Computed values

According to HSE06 + SOC, the In0.6875Ga0.3125As–In0.375Al0.125Ga0.5As0.8125Sb0.1875 heterointerface (substrate: GaSb(001)) has a barrier height for electrons going from In0.6875Ga0.3125As to In0.375Al0.125Ga0.5As0.8125Sb0.1875 of 0.268 eV, a barrier height for holes going from In0.6875Ga0.3125As to In0.375Al0.125Ga0.5As0.8125Sb0.1875 of -0.130 eV, a computed band gap of In0.6875Ga0.3125As of 0.163 eV and a computed band gap of In0.375Al0.125Ga0.5As0.8125Sb0.1875 of 0.301 eV.

According to HSE06 + SOC, the In0.4375Ga0.5625As0.5P0.5–In0.4375Al0.5Ga0.0625As heterointerface (substrate: In0.375Al0.625As(001)) has a barrier height for electrons going from In0.4375Ga0.5625As0.5P0.5 to In0.4375Al0.5Ga0.0625As of 0.239 eV, a barrier height for holes going from In0.4375Ga0.5625As0.5P0.5 to In0.4375Al0.5Ga0.0625As of 0.105 eV, a computed band gap of In0.4375Ga0.5625As0.5P0.5 of 1.13 eV and a computed band gap of In0.4375Al0.5Ga0.0625As of 1.47 eV.

At the HSE06 + SOC level, the AlSb–AlAs0.4375Sb0.5625 heterointerface (substrate: InP0.75Sb0.25(001)) shows a barrier height for electrons going from AlSb to AlAs0.4375Sb0.5625 of -0.225 eV, a barrier height for holes going from AlSb to AlAs0.4375Sb0.5625 of 0.262 eV, a computed band gap of AlSb of 1.35 eV and a computed band gap of AlAs0.4375Sb0.5625 of 1.39 eV.

At the HSE06 + SOC level, In0.5Ga0.5As/In0.875Al0.125As0.3125P0.6875 on InP(001) shows a barrier height for electrons going from In0.5Ga0.5As to In0.875Al0.125As0.3125P0.6875 of 0.310 eV, a barrier height for holes going from In0.5Ga0.5As to In0.875Al0.125As0.3125P0.6875 of 0.326 eV, a computed band gap of In0.5Ga0.5As of 0.652 eV and a computed band gap of In0.875Al0.125As0.3125P0.6875 of 1.29 eV.

At the HSE06 + SOC level, the Al0.125Ga0.875Sb–In0.4375Al0.5625As heterointerface (substrate: AlAs0.5Sb0.5(110)) shows a barrier height for electrons going from Al0.125Ga0.875Sb to In0.4375Al0.5625As of -0.199 eV, a barrier height for holes going from Al0.125Ga0.875Sb to In0.4375Al0.5625As of 1.10 eV, a computed band gap of Al0.125Ga0.875Sb of 0.509 eV and a computed band gap of In0.4375Al0.5625As of 1.41 eV.

At the HSE06 + SOC level, the Al0.6875Ga0.3125As–In0.375Ga0.625As heterointerface (substrate: GaAs(001)) shows a barrier height for electrons going from Al0.6875Ga0.3125As to In0.375Ga0.625As of -0.594 eV, a barrier height for holes going from Al0.6875Ga0.3125As to In0.375Ga0.625As of -0.537 eV, a computed band gap of Al0.6875Ga0.3125As of 1.95 eV and a computed band gap of In0.375Ga0.625As of 0.823 eV.

According to HSE06 + SOC, GaAs/Al0.9375Ga0.0625As0.625Sb0.375 on GaAs(001) has a barrier height for electrons going from GaAs to Al0.9375Ga0.0625As0.625Sb0.375 of 0.0763 eV and a computed band gap of GaAs of 1.30 eV.

According to a dielectric-dependent hybrid + SOC, the β-AlIn0.5Ga0.5O3–β-Al0.5In0.5GaO3 heterointerface (substrate: β-Ga2O3(001)) has a barrier height for electrons going from β-AlIn0.5Ga0.5O3 to β-Al0.5In0.5GaO3 of -0.172 eV, a computed band gap of β-AlIn0.5Ga0.5O3 of 5.14 eV and a computed band gap of β-Al0.5In0.5GaO3 of 4.81 eV.

At the a dielectric-dependent hybrid + SOC level, the β-Ga2O3–β-Al0.75Ga1.25O3 heterointerface (substrate: β-Al0.75Ga1.25O3(010)) shows a barrier height for electrons going from β-Ga2O3 to β-Al0.75Ga1.25O3 of 0.800 eV, a computed band gap of β-Ga2O3 of 5.20 eV and a computed band gap of β-Al0.75Ga1.25O3 of 5.97 eV.

At the HSE06 + SOC level, the ZnTe–Hg0.6875Cd0.3125S heterointerface (substrate: ZnTe(001)) shows a barrier height for electrons going from ZnTe to Hg0.6875Cd0.3125S of -1.91 eV, a barrier height for holes going from ZnTe to Hg0.6875Cd0.3125S of 0.593 eV, a computed band gap of ZnTe of 1.99 eV and a computed band gap of Hg0.6875Cd0.3125S of 0.674 eV.

According to HSE06 + SOC, the Ge–Si0.46875Ge0.53125 heterointerface (substrate: Ge(110)) has a barrier height for electrons going from Ge to Si0.46875Ge0.53125 of -0.117 eV, a barrier height for holes going from Ge to Si0.46875Ge0.53125 of 0.298 eV, a computed band gap of Ge of 0.716 eV and a computed band gap of Si0.46875Ge0.53125 of 0.897 eV.

According to a dielectric-dependent hybrid + SOC, the AgNbO3–BiAl0.25Sc0.75O3 heterointerface (substrate: AgNbO3(001)) (remark: this method failed a lab check: barrier for electrons) has a barrier height for electrons going from AgNbO3 to BiAl0.25Sc0.75O3 of 1.15 eV.

At the HSE06 + SOC level, the In0.5625Ga0.4375As–In0.5625Al0.4375As heterointerface (substrate: In0.5Al0.5As(001)) shows a barrier height for electrons going from In0.5625Ga0.4375As to In0.5625Al0.4375As of 0.456 eV, a barrier height for holes going from In0.5625Ga0.4375As to In0.5625Al0.4375As of 0.237 eV, a computed band gap of In0.5625Ga0.4375As of 0.605 eV and a computed band gap of In0.5625Al0.4375As of 1.30 eV.

At the a dielectric-dependent hybrid + SOC level, the NaNbO3–BaTiO3 heterointerface (substrate: BaTiO3(001)) (remark: this method failed a lab check: barrier for electrons) shows a barrier height for electrons going from NaNbO3 to BaTiO3 of 0.183 eV.

According to HSE06 + SOC, Al0.125Ga0.875N/Al0.375Ga0.625N on GaN(0001) has a barrier height for electrons going from Al0.125Ga0.875N to Al0.375Ga0.625N of 0.285 eV, a computed band gap of Al0.125Ga0.875N of 3.47 eV and a computed band gap of Al0.375Ga0.625N of 3.88 eV.

At the HSE06 + SOC level, the Ge–Si0.3125Ge0.6875 heterointerface (substrate: Si0.5Ge0.5(001)) shows a barrier height for electrons going from Ge to Si0.3125Ge0.6875 of -0.117 eV, a barrier height for holes going from Ge to Si0.3125Ge0.6875 of 0.327 eV, a computed band gap of Ge of 0.681 eV and a computed band gap of Si0.3125Ge0.6875 of 0.892 eV.

At the HSE06 + SOC level, GaAs0.8125P0.1875/GaAs on GaAs0.125P0.875(001) shows a barrier height for electrons going from GaAs0.8125P0.1875 to GaAs of -0.0586 eV, a barrier height for holes going from GaAs0.8125P0.1875 to GaAs of -0.121 eV, a computed band gap of GaAs0.8125P0.1875 of 1.65 eV and a computed band gap of GaAs of 1.47 eV.

At the a dielectric-dependent hybrid + SOC level, the YSc0.25In0.75O3–Ba0.5Sr0.5TiO3 heterointerface (substrate: Ba0.5Sr0.5TiO3(001)) (remark: this method failed a lab check: barrier for electrons) shows a barrier height for electrons going from YSc0.25In0.75O3 to Ba0.5Sr0.5TiO3 of -1.99 eV.

At the a dielectric-dependent hybrid + SOC level, the CaZr0.75Hf0.25O3–PbZr0.75Ti0.25O3 heterointerface (substrate: CaZrO3(001)) (remark: this method failed a lab check: barrier for electrons) shows a barrier height for electrons going from CaZr0.75Hf0.25O3 to PbZr0.75Ti0.25O3 of -2.01 eV.

According to HSE06 + SOC, the In0.75Al0.25As0.25P0.75–Al0.75Ga0.25As heterointerface (substrate: GaAs(110)) has a barrier height for electrons going from In0.75Al0.25As0.25P0.75 to Al0.75Ga0.25As of 0.147 eV, a barrier height for holes going from In0.75Al0.25As0.25P0.75 to Al0.75Ga0.25As of 0.140 eV, a computed band gap of In0.75Al0.25As0.25P0.75 of 1.67 eV and a computed band gap of Al0.75Ga0.25As of 1.95 eV.

At the HSE06 + SOC level, the In0.375Ga0.625As0.3125P0.6875–AlAs heterointerface (substrate: GaAs(001)) shows a barrier height for electrons going from In0.375Ga0.625As0.3125P0.6875 to AlAs of 0.0632 eV, a barrier height for holes going from In0.375Ga0.625As0.3125P0.6875 to AlAs of 0.297 eV, a computed band gap of In0.375Ga0.625As0.3125P0.6875 of 1.61 eV and a computed band gap of AlAs of 1.97 eV.

At the HSE06 + SOC level, In0.375Ga0.625As0.1875Sb0.8125/In0.375Al0.625As0.25Sb0.75 on In0.25Al0.75Sb(001) shows a barrier height for electrons going from In0.375Ga0.625As0.1875Sb0.8125 to In0.375Al0.625As0.25Sb0.75 of 0.619 eV, a barrier height for holes going from In0.375Ga0.625As0.1875Sb0.8125 to In0.375Al0.625As0.25Sb0.75 of 0.281 eV, a computed band gap of In0.375Ga0.625As0.1875Sb0.8125 of 0.125 eV and a computed band gap of In0.375Al0.625As0.25Sb0.75 of 1.03 eV.

At the a dielectric-dependent hybrid + SOC level, the K0.5Na0.5TaO3–LaSc0.25Lu0.75O3 heterointerface (substrate: BiScO3(001)) (remark: this method failed a lab check: barrier for electrons) shows a barrier height for electrons going from K0.5Na0.5TaO3 to LaSc0.25Lu0.75O3 of 3.00 eV.

At the HSE06 + SOC level, the In0.375Ga0.625As–In0.4375Al0.5625As0.1875P0.8125 heterointerface (substrate: GaAs(001)) shows a barrier height for electrons going from In0.375Ga0.625As to In0.4375Al0.5625As0.1875P0.8125 of 0.480 eV, a barrier height for holes going from In0.375Ga0.625As to In0.4375Al0.5625As0.1875P0.8125 of 0.804 eV, a computed band gap of In0.375Ga0.625As of 0.823 eV and a computed band gap of In0.4375Al0.5625As0.1875P0.8125 of 2.11 eV.